First-principles data

silicon-doped P6₃mc InN with 2.78% substitution on the indium sublattice (8.9×10²⁰ dopant atoms/cm³), periodic array of neutral dopants, at the undoped r2SCAN lattice, no spin-orbit coupling; LAK on r2SCAN geometries (remark: the same calculation in HSE06 missed its lab check); calculated bandgap shift upon doping, measured between the host-like band edges: -0.029 eV
free-standing (100) slab of tetragonal (P42/nmc) HfO2 with 3 cation layers, indexed on a 3.6 × 3.6 × 5.2 Å cell, bare; r2SCAN+rVV10 (remark: not checked against measurements; the film left that phase as it relaxed, and what it became depends on the search); mean bond length of oxygen with 2 cation neighbours on the face of higher vacuum level E_vac: 1.96 Å; mean Bader charge q_B of oxygen with 2 cation neighbours at the face where the vacuum level is higher: -1.22 e; mean bond length of oxygen with 3 cation neighbours on the face of higher vacuum level E_vac: 2.12 Å; mean Bader charge q_B of oxygen with 3 cation neighbours at the face where the vacuum level is higher: -1.33 e